According to BEEF-vdW on rev-vdW-DF2 geometries, an ordered monolayer of the phosphonic acid C12H27O3P (R-PO(OH)2 → RPO3* + H2, R = dodecyl) on bare Co(0001) surface (3.17 molecules per nm², 1 per cell) (remark: not checked against measurements; uncertain by about 0.2 μB) has a ΔM_spin of the FM slab upon adsorption of 0.2 μB per molecule.